Calculated properties

[r²SCAN+rVV10] rhombohedral Sr2IrSi (space group R3m, rhombohedral): volume = 31.0 Å³/atom
[r²SCAN] cubic Li2CdSb (space group Fm-3m, cubic): reflectance (450 nm) = 62 %, reflectance (550 nm) = 58 %, reflectance (633 nm) = 45 %, reflectance (650 nm) = 45 %
[r²SCAN] monoclinic Ba2In2Sn7 (space group C2/m, monoclinic): permittivity at 633 nm (ε1) = -2.3, permittivity at 633 nm (ε2) = 24
[r²SCAN] tetragonal Sc5Co4Pt (space group P4/mmm, tetragonal): volume = 16.0 Å³/atom
[r²SCAN+U] monoclinic Na2CdNiF6 (space group P2_1/c, monoclinic): mean electron effective mass = 0.55 m_e
[r²SCAN] orthorhombic Ba3Rh3Sn (space group Cmcm, orthorhombic): resistivity times mean free path along worst axis = 115 ×10⁻¹⁶ Ω m²
[r²SCAN+rVV10] orthorhombic SrAg2GeSe4 (space group I222, orthorhombic): mean electron effective mass = 0.40 m_e
[r²SCAN+rVV10 shifted to the HSE06 gap] triclinic C18H32Cl2N2O4 (space group P-1, triclinic): refractive index at 589 nm (at 34° from c) = 1.56, refractive index at 589 nm (at 56° from a) = 1.72, refractive index at 589 nm (at 29° from b) = 1.99
[r²SCAN] ZrCoZnAl (space group F-43m): absorption of a small sphere in water (400 to 700 nm) = 11 μm²/μm³, absorption of a small sphere in water (700 to 1350 nm) = 3.3 μm²/μm³
[HSE06] AuHf4N3 (space group P63/mmc): computed band gap = 0.00 eV
[r²SCAN] tetragonal BaInGa3 (space group I4mm, tetragonal) (remark: metallic, and in good metals electrons carry most of the heat): bulk over shear modulus = 1.87, longitudinal sound speed = 3.65 km/s, transverse sound speed = 2.04 km/s, mean sound speed = 2.27 km/s, Debye temperature = 233 K, minimum lattice thermal conductivity = 0.51 W/(m K)
[r²SCAN+U] K2PaPuO6 (space group P4/mmm): mean Bader charge (K) = 0.85 e, mean Bader charge (Pa) = 2.97 e, mean Bader charge (Pu) = 2.63 e, mean Bader charge (O) = -1.22 e
[r²SCAN] tetragonal Nb4ZnGa (space group P4/mcc, tetragonal): states at the Fermi level per eV per atom of its element (Nb 4d) = 0.85, states at the Fermi level per eV per atom of its element (Zn 3d) = 0.034, states at the Fermi level per eV per atom of its element (Ga 4s) = 0.013, states at the Fermi level per eV per atom of its element (Ga 4p) = 0.13
[HSE06] trigonal YInSnCl6 (space group P312, trigonal): computed least direct gap = 4.06 eV, computed band gap with spin-orbit coupling = 3.87 eV, computed least direct gap with spin-orbit coupling = 4.00 eV
[r²SCAN] rhombohedral RbK2Rh3F12 (space group R-3m, rhombohedral): computed least direct gap = 1.51 eV
[r²SCAN] hexagonal MnAuGa (space group P-6m2, hexagonal): resistivity times mean free path along worst axis = 17.3 ×10⁻¹⁶ Ω m²